Computed values

Ge(111), with one H on each top Ge atom, etch step (*Ge)3GeCl + Cl2(g) → (*Ge)2GeCl2 + *GeCl (Cl2 breaking the Ge-Ge back bond), 1.25 nm² cell; r²SCAN+rVV10 (remark: its k-points omit Γ, so the gap may be too wide); calculated gap of the thin slab with its surface states (before the step) 1.48 eV
Si(110) slab with the remaining surface sites capped by H atoms, reaction GeCl3* + H* → GeCl2* + HCl(g) (elimination from an adsorbed fragment; the group's Cl leaves with the other site's H) at two bonded surface atoms (Si-GeCl3 and Si-H), 1.25 nm² cell; HSE06-D3(BJ)//r²SCAN+rVV10 (remark: its k-points omit Γ, so the gap may be too wide; the saddle may be that of another motion); calculated gap of the thin slab with its surface states (at the transition state) 1.40 eV
β-Si3N4(0001) surface with 6.0 NH2/nm² and 6.0 NH/nm², reaction N-H* + SiH3Me → N-SiH2Me* + H2 (first ligand exchange), 1.50 nm² cell; HSE06-D3(BJ)//r²SCAN+rVV10; calculated gap of the thin slab with its surface states (before the step) 4.14 eV; highest occupied level of the slab (before the step, relative to vacuum) -4.87 eV; lowest unoccupied level of the slab (before the step, relative to vacuum) -0.73 eV; calculated gap of the thin slab with its surface states (at the transition state) 4.36 eV; calculated gap of the thin slab with its surface states (after the step, with any gaseous product gone) 4.27 eV; highest occupied level of the slab (after the step, with any gaseous product gone, relative to vacuum) -5.06 eV
(101)-oriented alpha-cristobalite SiO2 with a silanol number of 4.9 OH/nm2 (all single silanols), reaction Ga-O-H* + SiMe3(NMe2) → Ga-O-SiMe3* + HNMe2 (next cycle's ligand exchange; following O-H* + GaMe3 → O-GaMe2* + CH4 and then O-GaMe2* + H2O → O-GaMe(OH)* + CH4 and then O-GaMe(OH)* + H2O → O-Ga(OH)2* + CH4; the grafted Ga is bonded to one O and one OH of the surface), 1.63 nm² cell; r²SCAN+rVV10 (remark: the starting surface has a lower form); calculated gap of the thin slab with its surface states (before the step) 6.05 eV; calculated gap of the thin slab with its surface states (after the step, with any gaseous product gone) 5.43 eV